First-principles data

## m-HfO2, Co on the Hf site, net spin 4 μB at charge -1 and 3 μB at charge -2
DFT (r2SCAN) results
remark: from an extrapolated curve; such barriers missed their lab check, and real ones can be far lower
height of the crossing point above the initial-state minimum in the configuration coordinate diagram, electron capture at q = -1: 1.09 eV